DFT results

r²SCAN predicts that an O atom (bonded to 1 In, 1 Ga and 2 Zn; 2.71 Å from the defect) at an O vacancy holding one H (charge -1; as H on metal; the missing O was bonded to 1 Ga and 2 Zn; nearest metals Ga at 1.8 Å, Zn at 2.1 Å, In at 2.5 Å, Zn at 3.0 Å and Zn at 3.4 Å) in am-InGaZnO4 (remark: not checked against measurements; a learned potential made the glass; metals trap two of the electrons, and in HSE06 such forms are almost never as stable as charge +1; includes a lasting rearrangement of the glass; without the cell's charged background, about 0.2 eV higher per unit of positive charge; with the core hole its sign may differ) has an initial-state ΔBE(O 1s) vs. the O mean in the defect-free film of 0.72 eV and an initial-state O 1s core-level binding energy shift relative to the same atom in the defect-free structure of 0.18 eV.
r2SCAN+rVV10 gives NH3 adsorbate on a dried a-SiO2 slab with strained, exposed Si and 1.4 free OH groups/nm² (not dissociated, surface concentration 0.69E14 cm-2) (remark: this method missed its lab check; one small patch, and a learned potential made the glass; the surface is metastable, as it has a lower form) an energy of adsorption, negative when adsorption is favorable of -1.58 eV.
transition-state theory on rev-vdW-DF2//r2SCAN+rVV10 predicts that the reaction O-H* + HfCp2Cl2 → O-Hf(C5H5)Cl2* + CpH (HfCp2Cl2 = dichlorobis(cyclopentadienyl)hafnium) at a full inhibitor layer of butanethiol (bound by BuSH + OH* → C4H9S* + H2O; 3.3 per nm²), less one molecule per cell, on amorphous HfO2 with 6.7 OH per nm² (1.19 nm² cell, gas at 10 Pa) (remark: not checked against measurements; from a constrained structure, not a true saddle; one patch of a glass that a learned potential made; with estimated vibrations) has a log10 of the net rate per site in s⁻¹ at 150 °C, for this reaction in the absence of competing ones of -8.7, a log10 of the net rate per site in s⁻¹ at 250 °C, for this reaction in the absence of competing ones of -7.5 and a log10 of the net rate per site in s⁻¹ at 350 °C, for this reaction in the absence of competing ones of -6.6.
transition-state theory on RPBE//r2SCAN+rVV10 gives the reaction PH3(g) + H* → PH2* + H2(g) (exchange with a surface group; the two bonds swap partners) at a surface Si atom on (111) face of silicon capped with hydrogen atoms (1.15 nm² simulation cell) (remark: not checked against measurements) a log10(rate/s⁻¹) per free site from the gas at 1 Torr, 400 °C of -14.3, a log10(rate/s⁻¹) per free site from the gas at 1 Torr, 600 °C of -10.3, a log10(rate/s⁻¹) per free site from the gas at 1 Torr, 800 °C of -7.7 and a log10(rate/s⁻¹) per free site from the gas at 1 Torr, 1000 °C of -5.9.